First-principles data

VIr5Al4 in P4/mmm, tetragonal by r2SCAN => V 3d orbital occupancy per atom 3.8, centroid of the occupied V 3d PDOS (EF = 0) -2.35 eV, Ir 5d orbital occupancy per atom 8.1, centroid of the occupied Ir 5d PDOS (EF = 0) -3.84 eV, Al 3p orbital occupancy per atom 2.2, centroid of the occupied Al 3p PDOS (EF = 0) -5.42 eV